First-principles data

tungsten semicarbide (W₂C) in #162, substitutional In impurity at the C site (In_C), most favorable crystallographically distinct site by DFT-r2SCAN → q_Bader(In) 0.02 e, local magnetic moment on In 0 Bohr magnetons, relaxation volume ΔV_rel 16.9 Å³, minimum In-W distance 2.46 Å, minimum In-C distance 3.15 Å
Ir(111) precovered with 15.5 Zn/nm² and bearing adsorbed Ir(C₂H₄)₂(acac), 1.61 nm² cell, acac: acetylacetonate by rev-vdW-DF2 → r_max(Ir–C), adsorbate-internal bonds 2.12 Å, largest C-C bond length inside the adsorbate 1.50 Å, d_Ir–O of the adsorbed species 2.04 Å, d_C–O of the adsorbed species 1.29 Å
amorphous Y2Si2O7, reaction Si-O + HF → Si-F + H-O of one molecule with one Si-O bond, at one 1.64 Å bond picked as typical, with the attacked Si bonded to 4 O, and the leaving O to 2 Si at an angle of 134° to the bond, in the product by r²SCAN+rVV10 (remark: a learned potential made the glass) → Bader charge on the attacked Si atom 3.23 e, Bader charge on the leaving O atom -1.48 e, QTAIM charge of the molecule's F atom -0.88 e, Bader charge on the transferred H atom 0.66 e
zincite (zinc(II) oxide), complex of a substitutional N impurity at the O site and a substitutional S impurity at the O site (N_O–S_O), lowest-energy structure taken separately for each charge by DD-r²SCAN (remark: not checked against measurements) → lowest principal value of the force dipole tensor at defect charge q = +1, Fermi level at the top of the valence band (positive when it dilates the crystal) 5.7 eV, elastic dipole tensor, middle principal component, q = +1, EF at VBM, positive if the defect expands the lattice 18.0 eV, elastic dipole tensor, max. principal value (q = +1, EF at VBM, > 0 for expansion) 19.1 eV
Mo((CH₃)₃CN)2Cl₂* → Mo(CH₃C(CH₂)(CH₃)N)((CH₃)₃CN)Cl₂* + H* over Mo(110) at 14.3 preadsorbed Al per nm², in-plane cell area 1.75 nm² by r²SCAN+rVV10//rev-vdW-DF2 (remark: the same calculation in rev-vdW-DF2 missed its lab check on clean surfaces' barriers; the clean surface was searched harder than the layer) → transition-state energy relative to that on the clean surface, both referenced to the gas phase 3.37 eV
amorphous Ga-Zn-O with Ga:Zn = 2:1, Zn atom (neighbours O at 1.87, 1.95, 1.97 and 2.04 Å; nearest metal Ga at 2.95 Å; 4.42 Å from the defect) at an O vacancy holding one H (charge 0; as H on metal; the missing O was bonded to 3 Ga; nearest metals Ga at 1.7 Å, Ga at 2.0 Å, Ga at 2.0 Å, Zn at 3.5 Å and Ga at 3.5 Å) by HSE06 on r²SCAN geometries (remark: not checked against measurements; a learned potential made the glass; the isotropic part lacks core polarization; this form is never the stable one in HSE06) → isotropic ⁶⁷Zn hyperfine coupling constant 16.3 MHz, ⁶⁷Zn HFC tensor principal value of least magnitude 15.3 MHz, principal value of A(⁶⁷Zn) with the second-largest magnitude 15.7 MHz, ⁶⁷Zn hyperfine principal value (largest in magnitude) 17.7 MHz
CdTe (F-43m) with As replacing 3.12% of the Te atoms (4.5×10²⁰ cm⁻³), periodically arranged neutral impurities, cell dimensions from r2SCAN+rVV10 for the undoped crystal, no spin-orbit interaction by LAK on r²SCAN geometries (remark: the same calculation in HSE06 missed its lab check) → calculated change in Eg with doping (host-like valence edge to host-like conduction edge) -0.059 eV
bare W(110) surface, one impact of a neutral 75 eV Ar atom, 0° off normal, aimed 0.1 Å from the uppermost W, initial line of flight 0.10 Å from top W and 1.48 Å from W at depth 2.1 Å, T_sub = 0 K by r²SCAN molecular dynamics (remark: one trajectory, not a mean) → final kinetic energy of the remaining atoms after 703 fs 8.24 eV, increase in potential energy at the end of the 703 fs run 10.72 eV, final energy loss to the surrounding solid through damping after 703 fs 21.92 eV
vacancy-compensated Ca-doped Pca2₁ HfO₂, Ca on 6.25% of cation sites and vacancies on 3.12% of O sites, (111) epitaxial film, biaxial strain of 0%, alloy modelled by one Hf₃₀Ca₂O₆₂ SQS, spatially uniform switching where the spacer layers turn polar and the polar layers turn into spacers by DFT (LDA) (remark: not checked against measurements) → ΔEsw (switching barrier) 64.8 meV per formula unit, end-point energy difference of the switching path (final minus initial) at fixed dopant arrangement 48.1 meV per formula unit, spontaneous polarisation along c, taken as half the switched charge 49.5 μC/cm2
α-quartz SiO₂(0001) slab with geminal silanols at 9.7 per nm², band of the Si-O stretch of OH bonded to Hf and Si (one mode per cell) at the reacting site after the step O-H* + HfCl4 → O-HfCl3* + HCl, in-plane cell area of 1.4 nm² by rev-vdW-DF2 (remark: such values missed their lab check in r2SCAN+rVV10; the product may have lower forms; less sure, as it couples to atoms that were held) → harmonic wavenumber 794 cm-1
dissociation of adsorbed CH₂C(O)CHCCH into adsorbed CH₂CCHCCH and O on Al/Ir-terminated IrAl(110) with 11.7 preadsorbed Al atoms per nm², in-plane cell area 1.02 nm² by RPBE//rev-vdW-DF2 (remark: the surface itself rearranges) → transition-state energy relative to the adsorbed reactant 1.33 eV
the gas-phase abstraction Cu(Me-amd) + H → Cu(CH3NC(CH3)NCH2) + H2, Me-amd: N,N'-dimethylacetamidinate by ωB97X-D3(BJ) → Hirshfeld charge of Cu in the first product 0.34 e, newly formed H–H bond length in the second product 0.76 Å, second-product Mayer bond order for the new H-H bond 1.00
ordered Hf₀.₅Zr₀.₅O₂ in #7, complex of a substitutional N impurity at the O site and a substitutional Ti impurity at the Hf site (N_O–Ti_Hf), polar orthorhombic phase, Hf and Zr in alternate (001) planes, charge 0, spin 1/2, on the O site with 2 Hf and 1 Zr at a mean 2.11 Å, about C1 symmetry, nucleus: O with 2 Zr at 2.03 to 2.15 Å and 1 Hf at 2.14 Å, 2.88 Å from the atom with the most spin by r²SCAN on HSE06 geometries (remark: this charge is never the stable one; in a test radical the isotropic part was over 25% off the all-electron value) → ¹⁷O hyperfine coupling (Axx + Ayy + Azz)/3 -7.58 MHz, ¹⁷O dipolar hyperfine coupling T (A∥ = a_iso + 2T) -3.29 MHz
clean Si(001)-2×1, band of the rock of GeH2 bonded to Ge (mixed with the wag of H bonded to Ge and Si; rock of GeH2 bonded to two Ge; one mode per cell) at the reacting site after the step Ge2H6(g) → Ge2H5* + H* (at the two atoms of one dimer (bare Ge and bare Ge)), 2.4 nm² cell by r²SCAN+rVV10 (remark: the product may have lower forms) → harmonic wavenumber 427 cm-1, harmonic vibrational frequency upon H-to-D isotopic substitution 313 cm-1
Ge-substituted InN (P63mc, In-site dopant fraction 1.39%, dopant density 4.5×10²⁰ cm⁻³), periodically repeated neutral dopants, lattice constants fixed at the undoped r2SCAN values, no SOC by LAK on r²SCAN geometries (remark: the same calculation in HSE06 missed its lab check) → calculated bandgap shift of the undoped host with the same number of added electrons and a uniform compensating background -0.009 eV, increase in the optical gap ΔEg,opt (undoped host, equal electron density in jellium) 1.274 eV, m*e,opt of the undoped host at matched carrier density with jellium compensation 0.325 m0, unscreened ωp of the jellium-compensated pristine host at equal electron concentration 1.37 eV
amorphous In-Zn oxide (In:Zn = 1:1), Zn atom (bonded to 4 O; 3.32 Å from the defect) at an O vacancy (charge +2; the missing O was bonded to 4 In; nearest metals In at 2.2 Å, In at 2.3 Å, In at 2.4 Å, In at 2.8 Å and Zn at 3.2 Å) by DFT-r2SCAN (remark: not checked against measurements; a learned potential made the glass; without the cell's charged background, about 0.2 eV higher per unit of positive charge; with the core hole its sign may differ) → Zn 1s binding energy shift without final-state effects, relative to the Zn average in the defect-free film 0.53 eV, defect-induced initial-state shift in the Zn 1s binding energy of the same atom 0.20 eV
the reaction cyclo[CCHCH2CHCHCHCHCH]* + O* → cyclo[CCCH2CHCHCHCHCH]* + OH* on Rh(100) by r²SCAN+rVV10//rev-vdW-DF2 (remark: the same calculation in rev-vdW-DF2 missed its lab check) → activation energy relative to the separately adsorbed reactants 1.23 eV
pristine Ag(111), ordered monolayer of the sulfonic acid C6H6O3S (R-SO3H → RSO3* + ½ H2, R = phenyl), 3.47 × 10¹⁴ molecules/cm², 1 per cell by optB88-vdW on rev-vdW-DF2 geometries (remark: not checked against measurements) → reaction energy per molecule relative to the uncoated surface and gas-phase molecules (negative = favorable) -1.26 eV
zinc-blende gallium antimonide, substitutional Sn impurity at the Sb site (Sn_Sb), in the q = -1 charge state by DFT-PBEsol → d_Sn–Ga (4 nearest Ga) 2.59 Å
(CH3)3SiCl adsorbed on bare Nb(110), 0.81 intact molecules per nm² by r²SCAN+rVV10 (remark: this method missed its lab check; at best metastable, as a reacted form is lower in r2SCAN+rVV10) → ΔE_ads (negative means binding) -0.85 eV
w-aluminum nitride, substitutional Pt impurity at the Al site (Pt_Al), charge -2, spin 1/2, about C1 symmetry, nucleus: Al with 4 N at 1.88 to 1.89 Å, 5.08 Å from the atom with the most spin by DFT-HSE06 (remark: the isotropic part lacks core polarization) → ²⁷Al Fermi contact coupling A_iso 8.13 MHz, b(²⁷Al) = (A∥ − A_iso)/2 0.83 MHz
a shorted capacitor of tetragonal (P4mm) PbZr0.5Ti0.5O3 (001) between Ni(001) electrodes, 17 cation planes thick, ending in PbO, ordered alloy, fcc Ni strained to fit the film, single domain, planes counted from the interface that the polarization points away from by r²SCAN+rVV10 (remark: not checked against measurements; an interface reacted) → out-of-plane component of the cation–anion relative polar displacement for cation layer 7 0.49 Å, out-of-plane component of the cation–anion relative polar displacement for cation layer 8 0.36 Å, out-of-plane component of the cation–anion relative polar displacement for cation layer 9 0.49 Å, out-of-plane component of the cation–anion relative polar displacement for cation layer 10 0.36 Å, out-of-plane component of the cation–anion relative polar displacement for cation layer 11 0.49 Å, out-of-plane component of the cation–anion relative polar displacement for cation layer 12 0.36 Å
wurtzite gallium(III) nitride, complex of a substitutional Ge impurity at the Ga site and a N vacancy (Ge_Ga–V_N), M_tot = 0 μ_B at q = +2, M_tot = 1 μ_B at q = +1, metastable state at q = +1 by DFT-r2SCAN (remark: the pair isn't bound at some charges; from an extrapolated curve; such barriers missed their lab check, and real ones can be far lower) → ΔEb for electron capture, q = +2 (classical, from potential energy curves along the configuration coordinate) 0.00 eV
Ru(0001), with a full layer of H in fcc hollows, F atom (in ClF; bonded to Cl) of reacted ClF3 (split into ClF2 (on Ru) and F (on Ru)), coverage 0.99 per nm² by r²SCAN ΔSCF on r²SCAN+rVV10 geometries (remark: not checked against measurements; other products may be lower) → ΔEB(F 1s) + Φ(adsorbate-free surface), relative to the average over 3 F bonded to Cl in gaseous ClF₃ -4.94 eV, initial-state part of the F 1s shift (relative to F bonded to Cl in gaseous ClF3, a mean over 3 such atoms, after adding the adsorbate-free surface's work function) -1.47 eV, final-state (screening) part of the F 1s shift (relative to F bonded to Cl in gaseous ClF3, a mean over 3 such atoms, after adding the adsorbate-free surface's work function) -3.47 eV